LaAlI6 (space group P-1) by HSE06 → theoretical minimum direct band gap 3.86 eV
Cd(NH3)2F2 (space group C2/m) by r2SCAN+D4 → ρ 3.21 g/cm^3, E_compound − E_competing phases -36 meV atom⁻¹
NiPd3AuHgAl3 (space group Amm2) by r²SCAN → modulus of rigidity (G) 32 GPa, Young's modulus 91 GPa
CsLaSi2Te2O12 (space group P-3) by PBEsol → modulus of rigidity (G) 39 GPa, Young's modulus 101 GPa
Zr3Ta2Ga3C(21-30) slab (space group P6_3/mcm) by r²SCAN → E_vac − E_F 4.57 eV
Cd4Te3Se(21-30) slab (space group P6_3mc) by r²SCAN → surface energy γ 0.25 J/m²
Sn3Ge (space group I-42d) by r²SCAN → formation energy per atom 0.02 eV atom⁻¹
LuY12Mg45 (space group R3m) by r²SCAN → mean atomic volume 25.0 Å3/atom
LaNiIr (space group Imma) by r²SCAN → formation energy per atom -0.57 eV atom⁻¹
Lu2Hf2N3 (space group R-3m) by r²SCAN → bulk modulus K 192 GPa
cubic Cs2TlAgCl6 by r2SCAN+rVV10 → ρ 4.52 g/cm^3, E_compound − E_competing phases -29 meV atom⁻¹, atomization energy per atom 3.05 eV atom⁻¹
Cu2NiGe(0001) slab (space group P-3m1) by r²SCAN → surface energy γ 1.05 J/m²
Zn2P2O7 (space group C2/c), nitrogen-on-oxygen substitution by the study of a defect (r2SCAN, against HSE06's band edges) → defect formation enthalpy at mid-gap E_F under the growth conditions most favourable to the defect 1.11 eV
Ti8Pt8Si7Sb (space group F-43m) by r²SCAN → formation energy per atom -1.00 eV atom⁻¹
ScMnCo(001) slab (space group Imma) by r²SCAN → E_vac − E_F 3.42 eV
Ca5Sn2As6 (space group Pbam) by HSE06 → theoretical minimum direct band gap 0.58 eV
MgTeO3 (space group P6_322) by r2SCAN+rVV10 → formation energy per atom -1.94 eV atom⁻¹
K2MgSiS4 (space group C2) by r2SCAN+rVV10 → formation energy per atom -1.36 eV atom⁻¹
Cu3Hg4Ga (space group P4/mmm), (210) surface by r²SCAN → E_vac − E_F 4.28 eV
Ba2Pd6Si (space group R-3m) by r²SCAN → bulk modulus K 95 GPa
GeAs (space group C2/m) by r2SCANh → formation energy per atom -0.05 eV atom⁻¹
RbSc2Ti3N6 (space group P6_3/mmc) by r²SCAN → mean atomic volume 11.5 Å3/atom
ThMgPN (space group P4/nmm) by the study of doping limits (r2SCAN, against HSE06's band edges) → p-type doping limit above the VBM 0.67 eV, depth of the n-type pinning level below the bottom of the conduction band -0.12 eV
LiCuTa2S4 (space group P2_1/m) by r²SCAN → ρ 7.26 g/cm^3, atomization energy per atom 5.31 eV atom⁻¹